DFT results

formula & case & method & remark & removal energy (at the easiest site found, with any ligands taken from the surface) [eV] \\
\hline
initially bare monoclinic HfO2(-111), after replacing 5.3 O per nm² by 2 Cl each & removal of one surface atom as HfCl4(g), 1.31 nm² cell & rev-vdW-DF2//r2SCAN+rVV10 & not checked against measurements; a rebuilt layer, which a real surface needn't reach; an upper bound & 1.02 \\
I-adsorbed Cu(111) (θ = 1.5 I/nm², initially adsorbate-free surface) & removal of one surface atom as Cu(g), 0.66 nm² cell & rev-vdW-DF2//r2SCAN+rVV10 & not checked against measurements; an upper bound & 4.07 \\
Si(100)-(2×1), with one H on each dimer atom, after replacing 0.8 H per nm² by Cl & removal of one surface atom as SiCl(g), 1.18 nm² cell & r2SCAN+rVV10 & not checked against measurements; an upper bound & 6.31 \\
rearranged form of amorphous InGaZnO4 with OH, after replacing 5.2 OH per nm² by Br & removal of one surface atom as ZnBr2(g), 1.16 nm² cell & r2SCAN+rVV10 & not checked against measurements; a rebuilt layer, which a real surface needn't reach; an upper bound; one patch of a glass that a learned potential made & 3.50 \\
H-adsorbed Al(100) (θ = 12.6 H/nm², initially adsorbate-free surface) & removal of one surface atom as AlH3(g), 1.27 nm² cell & r2SCAN+rVV10 & not checked against measurements; an upper bound & 2.04 \\
Si0.5Ge0.5(100)-(2×1), with one H on each dimer atom, after replacing 1.6 H per nm² by F & removal of one surface atom as SiF(g), 1.23 nm² cell & r2SCAN+rVV10 & not checked against measurements; an upper bound; one random arrangement of the alloy & 5.71 \\
initially clean InP(110) with 4.1 adsorbed HF molecules per nm² & removal of one surface atom as PF3(g), 1.47 nm² cell & RPBE//r2SCAN+rVV10 & not checked against measurements; a rebuilt layer, which a real surface needn't reach; an upper bound & 0.86 \\